Simulation summary

Compound & Symmetry & System & Functional & Remark & Theoretical energy band gap [eV] & observed \\
\hline
InGaS$_{2}$ & - & two-dimensional crystal & PBE0@PBE & - & 3.38 & - \\
Al5N2P2As & Cm & - & DFT (PBE) & - & 0.00 & - \\
zinc-blende SnC & - & - & GW (G0W0@PBE) & - & 1.22 & - \\
Sr2H3I & P-3m1 & - & HSE06@PBE & - & 3.05 & - \\
tetragonal In$_{6}$AsSb$_{5}$ & P-4m2 & - & HSEsol & - & 0.00 & - \\
monoclinic YScSi$_{2}$O$_{7}$ & C2 & - & DFT-LDA & - & 4.55 & - \\
anti-K2NiF4-type Ca$_{4}$As$_{2}$O & - & - & PBE+D3+SOC & - & 1.22 & - \\
TlBGaAl2As5 & R3m & - & r2SCAN meta-GGA & - & 0.00 & - \\
rhombohedral BiGaO$_{3}$ & R-3c & lattice fixed to that of InGaO$_{3}$ & HSE06@PBE & - & 3.67 & - \\
Re2SeS3 & - & sheet & RPBE & - & 0.00 & - \\
rhombohedral GeSi$_{3}$ & R3m & at 0.5 gigapascals & HSE06@PBE & - & 1.09 & - \\
cubic ZnSe & F-43m & lattice fixed to that of ZnS & HSE06@PBE & - & 3.14 & unstrained ZnSe (wurtzite, P63mc): band gap = 2.8 eV (0 K, direct) \\
cubic PbGa & Pm-3m & - & optB86b-vdW & - & 0.00 & - \\
trigonal SnGeTi2O8 & P3 & under 6 GPa pressure & DFT-LDA & - & 3.50 & - \\
ε-FeSi & - & [111] axis strained uniaxially by +0.8% & HSE03 & doubtful: the step to a band edge, which was taken from another method's bands, may not hold here & 1.21 & unstrained FeSi (B20, P213): band gap = 0.06 eV (approximate value) \\
orthorhombic HfTi$_{3}$Si$_{4}$ & Pmn2$_{1}$ & - & PW91 & - & 0.00 & - \\